Simulation summary

| Compound | Space group | Case | Theory | Remark | Result |
|---|---|---|---|---|---|
| Ruddlesden-Popper Sr3Ti2O7 | - | (001) film at +1% biaxial strain, space group I4/mmm, the ideal Ruddlesden-Popper cell's axes a ≤ b | r2SCAN+rVV10 | this method missed its lab check; functionals disagree on whether it's polar; r2SCAN+rVV10 missed a lab check of how strain shifts anatase's soft mode | soft-mode fraction of the ionic dielectric constant along a 0.99; Δε_soft/ε_ion along b 0.99 |
| RuCl2(CO)3 adsorbed on Ru(0001) precovered with 12.6 Si per nm² | - | 1.59 nm² cell | rev-vdW-DF2 | this method missed its lab check on clean surfaces; the surface itself rearranges; an adsorbed state may be short-lived; it may split as it lands; the layer has a lower arrangement that the search missed; the search may have missed a lower arrangement of the layer | adsorption energy ΔE_ads (exothermic negative) -3.16 eV |
| an extra Be atom in amorphous Ru50Ta50 | - | relaxed from the largest voids, mean over sites | PBEsol on r2SCAN geometries | not checked against measurements; a learned potential made the glass | E_sol (ref. bulk Be) -0.55 eV; solution energy at the transition state of the lowest-barrier hop (bulk Be reference) 0.71 eV |
| gaseous AlH2(NMe2) | - | name: (dimethylamido)dihydridoaluminium | binary-encounter-Bethe (BEB) theory on G0W0 levels//ωB97X-D3(BJ) | not checked against measurements | total electron-impact ionization cross section at 70 eV 12.5 Å²; total electron-impact ionization cross section at 100 eV 11.9 Å²; total electron-impact ionization cross section at 200 eV 9.18 Å²; total electron-impact ionization cross section at 500 eV 5.27 Å²; total electron-impact ionization cross section at 1000 eV 3.16 Å² |
| MgZnO2 (Pmc21) with Sb on 3.12% of the Zn sites (6.6×10²⁰ cm⁻³) | - | ordered alloy, periodic array of neutral dopants, at the undoped r2SCAN lattice, site symmetry m, no spin-orbit coupling | LAK on r2SCAN geometries | not checked against measurements; another form is close in energy, and other methods may prefer it | relative band velocity at E_F (doped/undoped, with the dopant-array band-folding correction) 0.90; spectral weight of the band crossing E_F after unfolding 85 %; Sb-projected weight of the band at E_F 4.9 %; contribution of the replaced host atom to the band at the Fermi surface before doping 1.0 % |
| IrCl(CO)3 adsorbed on Si-terminated IrSi(011) (axes b < a < c) precovered with 19.1 Ir per nm² | - | 1.57 nm² cell | RPBE//rev-vdW-DF2 | the same calculation in rev-vdW-DF2 missed its lab check on clean surfaces; an adsorbed state may be short-lived; it may split as it lands | adsorption energy ΔE_ads (exothermic negative) -1.96 eV |
| single zinc adatom on a bare InP(110) surface | - | - | HSE06//r2SCAN+rVV10 | the same calculation in r2SCAN+rVV10 missed its lab check on barriers; the adatom is metastable, as it's lower once it enters or rearranges the surface | surface migration energy by the hopping mechanism, easiest direction 0.520 eV; surface migration energy by the hopping mechanism, second easiest direction 0.675 eV |
| Al(EtCp)(CH3)2 adsorbed on Al-terminated Ni2Al3(10-11) | - | - | optB88-vdW//rev-vdW-DF2 | the same calculation in rev-vdW-DF2 missed its lab check; an adsorbate's ring lies on the surface, and has nearly left its metal | adsorption energy ΔE_ads (exothermic negative) -2.05 eV; formation energy w.r.t. Al(s) + CH4(g) + H2(g) 5.94 eV |
| non-crystalline SiO2 bearing 4.1 surface OH groups per nm² | - | reaction O-H* + O-Y(OH)2* → (O)2Y(OH)* + H2O (condensation; following O-H* + YCp3 → O-Y(C5H5)2* + CpH and then O-Y(C5H5)2* + H2O → O-Y(C5H5)(OH)* + CpH and then O-Y(C5H5)(OH)* + H2O → O-Y(OH)2* + CpH; the grafted Y is bonded to two O and one OH of the surface), simulation cell of area 1.45 nm² | RPBE//r2SCAN+rVV10 | not checked against measurements; a surface group had already gained or lost an atom, unlike in the equation; may be largely strain; one patch of a glass that a learned potential made; the starting fragment isn't quite the equation's | reaction energy ΔE with the products at infinite separation 0.67 eV; energy change to the adsorbed products, before desorption 0.08 eV; desorption energy of the gaseous byproduct 0.59 eV |
| CF4 on the fluorinated (111) surface of bixbyite In2O3 carrying 3.4 bridging F atoms per nm² | - | 0.56 intact molecules per nm² | ωB97M-V//r2SCAN+rVV10 | not checked against measurements | adsorbate binding energy E_b (more negative = stronger binding) -0.39 eV |
| a shorted capacitor of wurtzite Zn0.67Mg0.33O (0001) between Ti-ended TiB2(0001) electrodes | - | 8 cation planes thick, ordered alloy with zigzag chains of the rarer cation, AlB2-type TiB2 strained to fit the film, single domain | r2SCAN+rVV10 | this method missed its lab check; the electrode is strained by up to 7.3%; an interface reacted; carriers spilled into the film in r2SCAN+rVV10, so barriers and fields reflect a pinned band edge, not the interface; includes any change in the interface's bonding | change in electron Schottky barrier height on polarization reversal (P away from minus toward the electrode) -1.74 eV; λ_eff of the electrode/film interface -0.085 angstrom |
| amorphous In-Ga oxide (In:Ga = 1:1) | - | Ga atom (bonded to 4 O; 3.65 Å from the defect) at interstitial H (charge +1; as a hydroxyl; nearest metals Ga at 2.5 Å, In at 2.6 Å, Ga at 2.6 Å, Ga at 2.7 Å and In at 2.8 Å) | HSE06 on r2SCAN geometries | such values missed their lab check; a learned potential made the glass; includes a lasting rearrangement of the glass | ⁷¹Ga QCC (C_Q) -8.7 MHz |
| the aqueous conversion of [Ca(NH2OH)(OH)(H2O)6]⁺ (dodecahedral, singlet, ligand bound by 1 amine N, protonated at O on N) to [Ca(NH2O)(H2O)6]⁺ (capped trigonal prismatic, singlet, ligand bound by 1 O on N) | - | balanced by liquid water; ligand, in any protonation state: hydroxylamine | ωB97M-V/SMD//B3LYP-D4 with no outer waters | not checked against measurements | standard Gibbs energy change (ΔG°, 25 °C) 5.0 kJ/mol |
| amorphous GaZnO_x (Ga/Zn = 2/1) | - | O atom (bonded to 3 Ga; 3.88 Å from the defect) at an O vacancy holding two H (charge +2; as one H on metal and a hydroxyl; the missing O was bonded to 2 Ga and 1 Zn; nearest metals Ga at 1.7 Å, Zn at 2.0 Å, Ga at 2.5 Å, Zn at 2.9 Å and Ga at 3.1 Å) | r²SCAN | such values missed their lab check; a learned potential made the glass; includes a lasting rearrangement of the glass | ¹⁷O quadrupolar coupling constant C_Q 4.33 MHz; asymmetry η_Q of the quadrupole coupling tensor 0.51 |
| silicon (100) surface in the 2×1 reconstruction with one hydrogen atom bonded to each dimer atom | - | C atom (in C4H10O2Sb; bonded to 3 H and C; one of 2 alike) of the adsorbed product of the step Si-H* + Sb(OEt)3 → Si-Sb(OEt)2* + EtOH, adsorption density 0.85 nm⁻² | HSE06 ΔSCF on r2SCAN+rVV10 geometries | its lab check passed, but had no case like this; the product may have lower forms; less sure, as electrons probably drifted into a level that the hole pulls down | binding energy E_b of the carbon 1s level with respect to the vacuum level of the surface without adsorbates (calibrated to one measured line) 289.39 eV |
| silicon carbodiimide nitride (Si2CN4) | Aea2, No. 41 | Cu(C) | HSE06 | this method missed its lab check | q_max (stable charge states) 1 e |
| free-standing (011) slab of polar orthorhombic (Pca21) HfO2 with 8 cation layers | - | polar c axis, F⁻ adsorption on the positive face and F-for-O substitution on the negative face, 2 of each per 37 Å² surface cell | one-shot HSE06 on r2SCAN+rVV10 orbitals and geometries | not checked against measurements; includes the effect of the field from its faces' net charge; the bare film is only metastable; it may have no barrier to the lower form; only metastable | formation energy per surface charge pair from the bare film and HF, with H2O as byproduct (negative values are favorable) -2.250 eV |
| m-zirconia | - | Ti(Zr), spin-polarized, total moment 0 μB at charge state 0 and 1 μB at charge state -1 | DD-r2SCAN | - | (−/0) defect level above the top of the valence band 4.01 eV; (−/0) defect level below the bottom of the conduction band 2.00 eV |
| 4H-silicon carbide | - | nearest-neighbor Mg(Si)–P(C) pair, 4H polytype, charge 0, spin 1/2, on the quasi-cubic site of C and the quasi-cubic site of Si, about Cs symmetry, nucleus: Si with 4 C at 1.85 to 1.89 Å, 1.85 Å from the atom with the most spin, mean of 2 alike | DD-PBE0 on HSE06 geometries | the isotropic part lacks core polarization | ²⁹Si a_iso 25.5 MHz; silicon-29 dipolar hyperfine coupling constant (A∥ − A_iso)/2 -0.36 MHz |
| (0001) surface of α-Al2O3, hydroxylated with 15.3 bridging OH per nm² | - | reaction O-Ta(NMe2)4* + H2O → O-Ta(NMe2)3(OH)* + HNMe2 (co-reactant's ligand exchange; following O-H* + Ta(NMe2)5 → O-Ta(NMe2)4* + HNMe2; the grafted Ta is bonded to one O of the surface), simulation cell of area 1.37 nm² | transition-state theory on r2SCAN+rVV10 | this method missed its lab check on barriers; a higher saddle may lie on the way | base-10 logarithm of the forward reaction rate (s⁻¹ per vacant site) for the gaseous reactant at 1 Torr and 100 °C 1.9; base-10 logarithm of the forward reaction rate (s⁻¹ per vacant site) for the gaseous reactant at 1 Torr and 200 °C 1.8; base-10 logarithm of the forward reaction rate (s⁻¹ per vacant site) for the gaseous reactant at 1 Torr and 300 °C 1.7; base-10 logarithm of the forward reaction rate (s⁻¹ per vacant site) for the gaseous reactant at 1 Torr and 400 °C 1.7; log10 of the rate constant (s⁻¹) for reaction from the adsorbed state at 100 °C 4.1; log10 of the rate constant (s⁻¹) for reaction from the adsorbed state at 200 °C 5.7 |
| amorphous InGaZnO_x (In/Ga/Zn molar ratio 1/3/6) | - | Zn atom (with a share of the trapped electrons; neighbours O at 1.94, 2.00 and 2.03 Å; nearest metal Zn at 2.45 Å; 1.77 Å from the defect) at an O vacancy (charge 0; the missing O was bonded to 4 Zn; nearest metals Zn at 1.6 Å, Zn at 1.8 Å, Zn at 1.8 Å, Zn at 2.9 Å and Zn at 3.1 Å) | HSE06 ΔSCF on r2SCAN geometries | not checked against measurements; a learned potential made the glass | ΔE_B(Zn 2p) with respect to the pristine-film Zn average -0.31 eV |
| bare Cu(110) surface | - | surface Cu atom (bonded to 11 Cu, and to Zn of the adsorbate; 1.1 Å below the adsorbate-free surface's top heavy atom) beside the adsorbed product of the step ZnEt2 → ZnEt* + Et*, adsorption density 0.93 nm⁻² | PBEsol ΔSCF on r2SCAN+rVV10 geometries | its lab check passed, but had no case like this; the product may have lower forms | E_B(Cu 2p3/2) (E_F = 0, calibrated to one experimental line) 932.88 eV; ΔBE(Cu 2p3/2) vs. the substrate peak 0.07 eV |
| amorphous InZnO_x (In/Zn = 2/1) | - | In atom (bonded to 5 O; 3.64 Å from the defect) at an O vacancy (charge +2; the missing O was bonded to 2 In and 1 Zn; nearest metals In at 2.4 Å, Zn at 2.6 Å, In at 2.8 Å, In at 3.0 Å and In at 3.1 Å) | HSE06 on r2SCAN geometries | such values missed their lab check, which had only other elements; a learned potential made the glass | QCC C_Q for In-115 -243 MHz |
| zirconium disilicide (ZrSi2) | Cmcm, No. 63 | iridium diffusing by the vacancy mechanism, on Zr's site, paired with a Zr vacancy, axes c < a < b, rich limits from the pure elements or spontaneous vacancy formation, competing phases ignored | RPBE on r2SCAN geometries | the same calculation in r2SCAN missed its lab check; an upper bound; diffusion in real samples may be far faster | diffusion activation energy at the equilibrium vacancy concentration under Zr-rich conditions 6.43 eV; diffusion activation energy at the equilibrium vacancy concentration under Si-rich conditions 4.77 eV |
| amorphous InZnO_x (In/Zn = 5/1) | - | O atom (bonded to 3 In and 1 Zn; 3.86 Å from the defect) at an O vacancy holding one H (charge -1; as H on metal; the missing O was bonded to 4 In; nearest metals In at 1.7 Å, In at 2.4 Å, In at 2.4 Å, In at 2.8 Å and Zn at 3.4 Å) | r²SCAN | such values missed their lab check; a learned potential made the glass; metals trap two of the electrons, and in HSE06 such forms are almost never as stable as charge +1 | ¹⁷O quadrupolar coupling constant C_Q -1.09 MHz; asymmetry η_Q of the quadrupole coupling tensor 0.66 |
| β-Si3N4(0001) with 6.0 NH2 and 6.0 NH per nm² | - | etch step (*N)2(*NH)Si(OH) + HCOOH(g) → (*N)(*NH)Si(OCHO)(OH) + *NH (HCOOH breaking the Si-N back bond (to *N)), 1.50 nm² cell | HSE06-D3(BJ)//r2SCAN+rVV10 with a CCSD(T) cluster correction | r2SCAN+rVV10 missed its lab check on barriers; a higher saddle may lie on the way | backward barrier 0.21 eV |
| amorphous InGaZnO_x (In/Ga/Zn molar ratio 2/3/1) | - | O atom (neighbours Ga at 1.84 Å (which has 4 O), In at 2.10 Å (5 O), In at 2.18 Å (6 O)), quenched sample no. 8, free of defects, convolved with a 1 eV broadening function, energies calibrated on the observed peak of ZnO | LAK with a full core hole on r2SCAN geometries | such values missed their lab check; a learned potential made the glass | O K-edge absorption onset at a cross section of 0.25 Mb 531.86 eV; O K-edge XAS intensity-weighted average energy (IWAE, 528–548 eV) 538.63 eV; energy position of peak 1 of 4 in the O K-edge X-ray absorption near-edge structure 533.8 eV; position of the 2nd of 4 oxygen K-edge absorption peaks 538.1 eV; E_peak (O K-edge absorption, peak 3 of 4) 540.1 eV; O K-edge XAS peak position (4th of 4 peaks) 545.5 eV |
| amorphous InZnO_x (In/Zn = 1/1) | - | O atom (neighbours Zn at 2.05 Å (which has 4 O), In at 2.11 Å (4 O), Zn at 2.14 Å (5 O), Zn at 2.14 Å (5 O); 2.36 Å from the defect) at an O vacancy with one H 4.6 Å away (charge -1; as H on metal; the missing O was bonded to 3 In and 1 Zn; the metals nearest to the vacant site are In at 1.7 Å, In at 2.3 Å, In at 2.5 Å, In at 2.5 Å and Zn at 3.5 Å) | r²SCAN | such values missed their lab check; a learned potential made the glass; it may ionize in a larger cell; metals trap two of the electrons, and in HSE06 such forms are almost never as stable as charge +1 | ¹⁷O quadrupolar coupling constant C_Q -3.38 MHz; asymmetry η_Q of the quadrupole coupling tensor 0.71 |
| dissociation of cyclo[C(CO)CHCHCHCH]* into cyclo[CCHCHCHCH]* and CO* on Rh(100) | - | - | rev-vdW-DF2 | - | length of the breaking C-C bond at the TS 2.02 angstrom; rigid-slab imaginary frequency at the first-order saddle point, given as a positive number 384 cm-1; net atomic Bader charges summed over the adsorbate in the transition state -0.32 e; ZPVE correction to the forward barrier height -0.07 eV |
| a shorted capacitor of polar (Pca21) Hf0.5Zr0.5O2 (001) between Ti-ended TiN(111) electrodes | - | 8 cation planes thick, ordered alloy, rock-salt TiN strained to fit the film, abrupt single-domain model, polarization counted from cubic fluorite, with Zr in place of all the outermost cations at its top interface, polarized toward the top interface | LDA on r2SCAN+rVV10 geometries | not checked against measurements; a band edge may be pinned at the Fermi level | internal electric field along the film normal (positive along the polarization) -2.1 MV/cm |
| amorphous form of InGaZnO4 | - | O atom (bonded to 2 In, 1 Ga and 1 Zn; 3.11 Å from the defect) at an O vacancy with one H 2.3 Å away (charge -1; as H on metal; the missing O was bonded to 3 In and 1 Ga; the metals nearest to the vacant site are In at 1.9 Å, In at 1.9 Å, Ga at 2.1 Å, In at 2.6 Å and Ga at 3.6 Å) | r²SCAN | not checked against measurements; a learned potential made the glass; it may ionize in a larger cell; metals trap two of the electrons, and in HSE06 such forms are almost never as stable as charge +1; without the cell's charged background, about 0.2 eV higher per unit of positive charge; with the core hole its sign may differ | O 1s BE shift (initial state only) vs. mean O BE of the defect-free film 0.52 eV; O 1s binding energy shift in the initial-state approximation, relative to the same atom without the defect 0.14 eV |
| disilicon dinitride oxide (Si2N2O) | Cmc21, No. 36 | Mn(Si), spin-polarized, total moment 4 μB at charge state -1 and 5 μB at charge state -2 | r²SCAN | from an extrapolated curve; such barriers missed their lab check, and real ones can be far lower | classical barrier for hole capture at charge state -2 (configuration-coordinate diagram) 1.61 eV |